We ran r2SCAN on Sb on the Se site in zinc monoselenide (charge state -1) and found that its distance from Sb to Zn (the 4 nearest Zn) is 2.51 Å and its stretching force constant between Sb and Zn (the 4 nearest Zn) is 7.1 eV/Å².